Simulation summary

Cd3ZnSTe3 [R3m] by MACE-MPA-0 (machine-learned potential) -> softest optical mode frequency at q = 0 (negative if unstable) 24.78 cm⁻¹
ZnCd2Se3 [P3m1] by Stillinger-Weber (force field) -> softest optical mode frequency at q = 0 (negative if unstable) 31.83 cm⁻¹
Ti3C [R-3c, rhombohedral], on the lattice of Ti3O by MACE-MPA-0 (machine-learned potential) -> softest optical mode frequency at q = 0 (negative if unstable) 118.2 cm⁻¹
Cu2HgSnSe2Te2 [Fmm2, orthorhombic], +1% uniaxial strain along [010], other dimensions held by SevenNet-0 (machine-learned potential) -> softest optical mode frequency at q = 0 (negative if unstable) 32.14 cm⁻¹
YSc2InN4 [Cmmm, orthorhombic], +0.5% biaxial strain in the (001) plane by PBEsol -> softest optical mode frequency at q = 0 (negative if unstable) 110.9 cm⁻¹
Zr2AuC [P63/mmc, hexagonal] by PET-OMAD-S (machine-learned potential) -> softest optical mode frequency at q = 0 (negative if unstable) 43.55 cm⁻¹
Mg2Hg2SeTe3 [P3m1, trigonal] by MACE-MPA-0 (machine-learned potential) -> softest optical mode frequency at q = 0 (negative if unstable) 23.21 cm⁻¹
LiNbSO6 [R3] by PBEsol -> softest optical mode frequency at q = 0 (negative if unstable) 172.9 cm⁻¹, average electronic part of the relative permittivity 5.738, average lattice thermal conductivity at 300 K 5.694 W/(m K), basal-plane (⊥ c) lattice thermal conductivity at T = 300 K 5.636 W/(m K), lattice thermal conductivity parallel to c (300 K) 5.810 W/(m K), mean κ_lat of the monoisotopic crystal at T = 300 K 5.701 W/(m K)
FeAl [Imma] by r2SCAN -> softest optical mode frequency at q = 0 (negative if unstable) 115.9 cm⁻¹
Ge2Y2S5 [P-3m1, trigonal], on the lattice of Ge2Bi2S5 by LDA -> softest optical mode frequency at q = 0 (negative if unstable) -65.21 cm⁻¹
Sr6ZrO8 [Fm-3m, cubic] by r2SCAN -> softest optical mode frequency at q = 0 (negative if unstable) 70.01 cm⁻¹, average lattice thermal conductivity at 300 K 4.995 W/(m K), mean κ_lat of the monoisotopic crystal at T = 300 K 5.009 W/(m K)
HgBe5S3Se3 [P3m1] by r2SCAN -> softest optical mode frequency at q = 0 (negative if unstable) 28.40 cm⁻¹
ZrNb2Al2 [P4/mbm, tetragonal] by MACE-MPA-0 (machine-learned potential) -> softest optical mode frequency at q = 0 (negative if unstable) 79.47 cm⁻¹
Ga3GeCN3 [Pm, monoclinic], at 1.5 GPa by r2SCAN -> softest optical mode frequency at q = 0 (negative if unstable) 143.1 cm⁻¹, average electronic part of the relative permittivity 5.887, mean long-wavelength refractive index 2.426
C15 NbCr2 [Fd-3m, cubic], +0.5% biaxial strain in the (001) plane by PBEsol -> softest optical mode frequency at q = 0 (negative if unstable) 192.8 cm⁻¹
MgPb2SnSe4 [C2/m, monoclinic] by PBEsol -> softest optical mode frequency at q = 0 (negative if unstable) 48.20 cm⁻¹, average lattice thermal conductivity at 300 K 1.208 W/(m K), mean κ_lat of the monoisotopic crystal at T = 300 K 1.210 W/(m K)
Mg3ZnTi2O8 [R-3m] by PBEsol -> softest optical mode frequency at q = 0 (negative if unstable) 137.8 cm⁻¹, average electronic part of the relative permittivity 4.144, mean long-wavelength refractive index 2.036, linear birefringence (e-ray index minus o-ray index) -0.072
Sc2H2ClBr3 [P3m1] by HSE06+D3 -> softest optical mode frequency at q = 0 (negative if unstable) 15.80 cm⁻¹
Rb2AuCl [Fm-3m, cubic] by LDA -> softest optical mode frequency at q = 0 (negative if unstable) 71.38 cm⁻¹
Ta4NiCo [I422], +1% uniaxial strain along [001] by r2SCAN -> softest optical mode frequency at q = 0 (negative if unstable) 65.04 cm⁻¹
IrRhPt10 [I4/mmm, tetragonal], +3% biaxial strain in the (001) plane by r2SCAN -> softest optical mode frequency at q = 0 (negative if unstable) 55.51 cm⁻¹
Pb3SnS2Se2 [Cmmm, orthorhombic], at 6 GPa by r2SCAN -> softest optical mode frequency at q = 0 (negative if unstable) -49.03 cm⁻¹
Ca2Pt3Si [R-3m, rhombohedral] by MACE-MPA-0 (machine-learned potential) -> softest optical mode frequency at q = 0 (negative if unstable) 76.46 cm⁻¹
Zr2TaNbGe2 [Immm, orthorhombic], +1.5% biaxial strain in the (001) plane by HSE06 -> softest optical mode frequency at q = 0 (negative if unstable) 116.7 cm⁻¹
CsRbLiAlH6 [P3m1, trigonal] by PBEsol -> softest optical mode frequency at q = 0 (negative if unstable) 53.99 cm⁻¹, average electronic part of the relative permittivity 3.442, mean long-wavelength refractive index 1.855, linear birefringence (e-ray index minus o-ray index) 0.020
Mo2ReSSe5 [Cm, monoclinic], -2.4% biaxial strain in the (001) plane by rVV10 (remark: doubtful: the cell may not be fully relaxed) -> softest optical mode frequency at q = 0 (negative if unstable) 58.43 cm⁻¹
XA-type Fe2CoSi, -0.75% biaxial strain in the (001) plane by HSE06 (remark: doubtful: the cells may be in different spin or electronic states, so their differences needn't come from the stated change) -> softest optical mode frequency at q = 0 (negative if unstable) 226.7 cm⁻¹
Sc3CuO [Pm-3m, cubic] by PBEsol -> softest optical mode frequency at q = 0 (negative if unstable) 118.2 cm⁻¹
cubic zinc selenide, -3% uniaxial strain along [001] by LDA -> softest optical mode frequency at q = 0 (negative if unstable) 218.2 cm⁻¹
MgAu2ZnSn [P3m1, trigonal] by HSE06 -> softest optical mode frequency at q = 0 (negative if unstable) 43.13 cm⁻¹
SnWS3Se [P3m1, trigonal] by rev-vdW-DF2 -> softest optical mode frequency at q = 0 (negative if unstable) 26.87 cm⁻¹
Zr2AuZn [Pmmm, orthorhombic] by PBEsol -> softest optical mode frequency at q = 0 (negative if unstable) 100.0 cm⁻¹